Computed values

At the BEEF-vdW on rev-vdW-DF2 geometries level, an ordered monolayer of the thiol C11H24S (R-SH → RS* + H*, R = undecyl, H* on a surface anion) on adsorbate-free monoclinic HfO2(-111) surface (2.29 molecules per square nanometre, with 1 in the computational cell) (remark: this kind of calculation missed its lab check; such changes were mostly too negative) shows a change in work function on coating (the step in the vacuum level, with no band bending) of -0.73 eV.
According to PBEsol on r2SCAN+rVV10 geometries, a shorted capacitor of tetragonal (P4mm) BaTiO3 (001) between Ni-ended NiAl(001) electrodes (17 cation planes thick, ending in TiO2, CsCl-type NiAl strained to fit the film, abrupt single-domain model) (remark: not checked against measurements; carriers spilled into the film in r2SCAN+rVV10, so barriers and fields reflect a pinned band edge, not the interface) has an out-of-plane electric field in the film (negative if it opposes the polarization) of -1.0 MV/cm.
At the RPBE//rev-vdW-DF2 level, the loss of one H atom from adsorbed CH2NC(CH3)NC to the Rh(111) surface, leaving CHNC(CH3)NC* and H* (remark: not checked against measurements) shows a reaction energy (each species adsorbed separately) of -0.19 eV.
According to PBE0-D3(BJ)//ωB97X-D3(BJ), the gas-phase dissociative electron attachment e⁻ + GeHMeCl2 → GeHMeCl + Cl⁻ (remark: not checked against measurements) has a thermochemical threshold energy at 0 K of 0.62 eV.
At the DD-PBE0 on HSE06 geometries level, C on O's site in MgO (Fm-3m) (charge 0, spin 1, about D3d symmetry, nucleus: Mg with 5 O at 2.04 to 2.14 Å and 1 C at 2.18 Å, 2.18 Å from the atom with the most spin, mean of 6 alike) shows a quadrupole coupling eQVzz/h of ²⁵Mg of -4.63 MHz and a net spin on the atom (in its Voronoi cell) of 0.044 electrons.
According to transition-state theory on r2SCAN+rVV10, a single Ru adatom on Mo(110) with Ni in a quarter of its top layer (remark: not checked against measurements; the added element's arrangement is assumed; the prefactor is assumed, and may be tenfold off) has a rate per path of exchange with a surface atom (25 °C) of 5.8e-06 s⁻¹, a rate per path of exchange with a surface atom (100 °C) of 0.020 s⁻¹, a rate per path of exchange with a surface atom (250 °C) of 220 s⁻¹ and a rate per path of exchange with a surface atom (400 °C) of 37000 s⁻¹.
According to optB88-vdW//rev-vdW-DF2, the reaction Ir(CH2CHCH2)3(g) + Al(C2H5)3(g) → IrAl(s) + 15/2 C2H4(g) (remark: this method missed its lab check, putting depositions too far uphill) has an electronic reaction energy of 0.58 eV, a reaction free energy with each gas at 1 bar (200 °C) of -3.70 eV, a reaction free energy with each gas at 1 bar (300 °C) of -4.52 eV and a reaction free energy with each gas at 1 bar (400 °C) of -5.32 eV.
At the r2SCAN on r2SCAN+rVV10 geometries level, a free-standing (111) slab of polar orthorhombic (Pca21) Hf0.5Zr0.5O2 with 3 cation layers (polarization along c, alternating Hf and Zr planes, 4 O per 45 Å² cell on each surface replaced by 2 F each) (remark: not checked against measurements) shows an energy of the crystal that it was cut from relative to the bulk monoclinic (P21/c) phase of 54.6 meV per cation.
According to HSE, orthorhombic Pca2_1 ZrO2 with La and Ge on 6.25% and 3.12% of the cation sites and compensating V_O on 1.56% of the O sites (cell and ions relaxed to zero stress, single Zr29La2GeO63 SQS cell, single-domain state, 1 along the long axis, 3 along P measured from the fluorite phase) (remark: not checked against measurements; the polar phase is strongly distorted) has an elastic constant C11 of 308 GPa, an elastic constant C22 of 370 GPa, an elastic constant C33 of 373 GPa, an elastic constant C23 of 124 GPa, an elastic constant C13 of 101 GPa and an elastic constant C12 of 119 GPa.
According to transition-state theory on rev-vdW-DF2//r2SCAN+rVV10, the reaction [C2H5O]* + Hf(NMe2)4 → NMe2* + [C2H5O]Hf(NMe2)3 (Hf(NMe2)4 = tetrakis(dimethylamido)hafnium) at a full inhibitor layer of ethanol (bound by EtOH → C2H5O* + ½ H2; 6.7 per nm²), less one molecule per cell, on bare TiN(100) surface (cell footprint 1.78 nm², gas pressure set to 10 Pa) (remark: not checked against measurements; other bonds change too; with estimated vibrations) has a log10 of the net rate per site in s⁻¹, ignoring competing reactions (150 °C) of -33.5, a log10 of the net rate per site in s⁻¹, ignoring competing reactions (250 °C) of -28.5 and a log10 of the net rate per site in s⁻¹, ignoring competing reactions (350 °C) of -25.1.
According to r2SCAN+rVV10//rev-vdW-DF2, the IrF adsorbate on Ir(211) (remark: the same calculation in rev-vdW-DF2 missed its lab check) has a formation energy (against Ir(s), HF(g) and H2(g)) of -0.35 eV.
At the B2GP-PLYP-D3(BJ)//ωB97X-D3(BJ) level, gaseous Mo(vinyl)F5 (name: pentafluoro(vinyl)molybdenum) (remark: not checked against measurements) shows a vertical ionization energy of 11.17 eV, an adiabatic ionization energy (the cation is rearranged) of 8.42 eV, a vertical electron affinity of 2.97 eV, an adiabatic electron affinity of 3.61 eV and an anion vertical detachment energy of 3.87 eV.
According to optB88-vdW//rev-vdW-DF2, atomic Ru adsorbed on Ru(10-11) (remark: the same calculation in rev-vdW-DF2 missed its lab check) has a formation energy (against Ru(s)) of 0.75 eV.
At the ωB97M-V//PBE0-D3(BJ) level, the gas-phase reaction LaCp3(NH3) → LaCp3 + NH3 (remark: not checked against measurements) shows a bond dissociation enthalpy at 298 K of 78.1 kJ/mol, a Gibbs energy of reaction at 298 K and 1 bar of 39 kJ/mol, a Gibbs energy of reaction at 500 K and 1 bar of 12 kJ/mol and a Gibbs energy of reaction at 700 K and 1 bar of -14 kJ/mol.
According to HSE06 on r2SCAN geometries, an O atom (bonded to 1 Ga and 2 Zn; 3.04 Å from the defect) at an O vacancy (charge +2; the missing O was bonded to 1 In and 3 Zn; nearest metals Zn at 2.2 Å, In at 2.2 Å, Zn at 2.4 Å, Zn at 2.5 Å and Zn at 3.3 Å) in am-InGaZnO4 (remark: such values missed their lab check; a learned potential made the glass) has a quadrupole coupling C_Q of ¹⁷O of 4.91 MHz.
At the PBEsol on r2SCAN+rVV10 geometries level, TiO2 in the anatase structure ((001) film, +0.5% epitaxial strain, I41/amd phase, ideal anatase axes, a ≤ b) (remark: this method missed its lab check) shows an optical permittivity along a of 6.89, an optical permittivity along b of 6.89 and an optical permittivity along c of 6.32.
According to r²SCAN, Mg migration by the vacancy mechanism in WSi2 (I4/mmm) (on Si's site, paired with a vacancy of Si) (remark: this method missed its lab check; may not be converged with the cell's size) has an activation energy of diffusion at a fixed vacancy concentration of 1.00 eV.
At the rev-vdW-DF2 level, I in place of one Ni atom 4.4 Å below the Ni-terminated δ-Ni2Si(100) surface (axes b < a < c) (remark: metastable, as a structure with a displaced host atom lies over 1 eV lower) shows a height of I above the clean surface's top atoms of -4.00 Å, a displacement of I from the lattice site of 0.41 Å, a distance from I to the nearest Ni of 2.48 Å, a distance from I to the nearest Si of 2.76 Å, a Bader charge of I of 0.01 e and a largest displacement of a host atom of 0.78 Å.
According to ωB97X-D3(BJ), gaseous Cu(NH2) (name: amidocopper) has a Cu-N distance of 1.831 Å.
According to RPBE ΔSCF on r2SCAN+rVV10 geometries, a Ti atom (in I3Ti; bonded to 3 I, and to 2 Ru and 2 Al of the surface) of reacted TiI4 (split into I3Ti (on Al and Ru) and I (on Al and Ru)) on bare RuAl(110) surface (areal coverage of 1.00 per square nanometer) (remark: not checked against measurements; other products may be lower; less sure for a transition metal in a compound) has a core-level Ti 2p3/2 binding-energy shift (relative to Ti bonded to 4 I in gaseous titanium tetraiodide, after adding the adsorbate-free surface's work function) of -3.69 eV.
According to HSE06-D3//r2SCAN+rVV10, AlMe2Cl adsorbed on bare rutile GeO2(110) (coverage 0.93 per nm², reacted: split into AlCH3Cl (on O) and CH3 (on Ge), 1 Al-C bond opened) (remark: not checked against measurements; depends on the slab's thickness; counts from the monomer, though the vapour can be largely dimers; other products may be lower) has a reactive adsorption energy from the gas (negative if exothermic) of -3.78 eV.
According to r2SCAN-D4//ωB97X-D3(BJ), the gas-phase dissociative electron attachment e⁻ + MoO2Cl2(OMe2) → MoO2Cl(OMe2)⁻ (as loosely held pieces) + Cl (remark: not checked against measurements; a ground state's spin is unsure) has a thermochemical threshold energy at 0 K of 2.25 eV.
According to r2SCAN+rVV10, a parallel bilayer of GaSe in AbbA BccB stacking (sites lettered from the bottom, anions in capitals) (remark: not checked against measurements) has an electrostatic potential step (vacuum above minus below) of -17.7 mV, a mean electrostatic potential at the upper layer's atoms minus the lower's of -18.4 mV and an electron transfer from the lower layer to the upper of 0.66 ×10¹² cm⁻².
At the r²SCAN level, a Zn atom (bonded to 4 O; 3.49 Å from the defect) at an O vacancy (charge 0; the missing O was bonded to 1 In, 1 Ga and 1 Zn; nearest metals Zn at 1.5 Å, Ga at 1.7 Å, In at 2.1 Å, Ga at 2.9 Å and Zn at 3.5 Å) in amorphous oxide with a metal composition of In:Ga:Zn = 2:1:1 (remark: such values missed their lab check; a learned potential made the glass) shows a quadrupole coupling C_Q of ⁶⁷Zn of 22.5 MHz and a field-gradient asymmetry η of 0.31.
At the r2SCAN + Landauer transport level, Cl substituting for Al at the Σ11 (113)[1-10] symmetric tilt grain boundary in L12 Al3Sc (1.81 solute atoms per nm²) (remark: this method missed its lab check on pure metals' clean boundaries; may not be converged) shows a specific resistance added to the clean boundary's of -0.14 fΩ m², a specific resistance of 1.59 fΩ m², a mean electron reflection probability of 47.7 % and a Landauer conductance per area of 0.2994 ×10¹⁵ S/m².
According to HSE06-D3//r2SCAN+rVV10, NH3/β-Si3N4(10-10) with 4.5 NH2 and 4.5 NH per nm² (molecularly adsorbed at 0.76 per nm²) (remark: not checked against measurements) has an adsorption energy (negative if bound) of -0.43 eV.
According to r²SCAN, wz-AlN:Ca,Zr with 16.7% Ca and 16.7% Zr as percentages of all cation sites (single-domain, fully relaxed Al32Ca8Zr8N48 supercell, one special quasi-random structure) (remark: the same calculation in r2SCAN+rVV10 missed its lab check) has a piezoelectric constant d33 of 13.5 pm/V, a piezoelectric constant d31 of -5.7 pm/V, a piezoelectric constant d15 of -3.9 pm/V and a piezoelectric constant d33,f of a clamped film (along c) of 7.58 pm/V.
According to HSE, an O vacancy near the interface of amorphous Al2O3 on amorphous InGaZn4O7 (6.7 Å into the amorphous InGaZn4O7 from interface 2, at a site bonded to 1 Ga + 1 In + 1 Zn) (remark: one site in one model; not converged with the cell's size; a lower structure may be missing; this method missed its lab check) has an effective correlation energy U (charge +1) of -0.53 eV.
At the PBE0-D3(BJ)//ωB97X-D3(BJ) level, gaseous SiMeI2 (name: diiodo(methyl)silicon) (remark: not checked against measurements) shows a vertical ionization energy of 7.85 eV, an adiabatic ionization energy of 7.01 eV, a vertical electron affinity of 1.60 eV, an adiabatic electron affinity of 2.47 eV and an anion vertical detachment energy of 3.03 eV.
At the scalar-relativistic r2SCAN level, a pair of neutral Ga and Sb atoms in vacuum (most stable electronic state found within the spin-unrestricted approach) (remark: spin-contaminated, so the true ground state's may differ) shows a net number of unpaired spins (0.4 Å apart) of 0.00.
According to rev-vdW-DF2, MoO2Cl on Si-terminated h-MoSi2(10-11) (remark: this method missed its lab check on binding energies) has a harmonic free energy of adsorption at 10 Pa (200 °C) of -3.26 eV, a harmonic free energy of adsorption at 10 Pa (300 °C) of -2.95 eV and a harmonic free energy of adsorption at 10 Pa (400 °C) of -2.65 eV.
According to r²SCAN, a periodically ordered alloy containing 1 Si_N per 8 N lattice sites in AlN (P6_3mc) (WZ structure, P3m1 Al8N7Si cell, charge state q = 0, tension ∥ [0001], other σ_ij = 0) (remark: not checked against measurements; run without spin, though a magnetic state lies lower at the highest stress; earlier instabilities weren't tested) has an ideal tensile strength (first peak of the true stress) of 25.5 GPa, an engineering tensile strain at the peak stress of 10.4 % and a change in the ideal tensile strength from the pure host's of -40.2 %.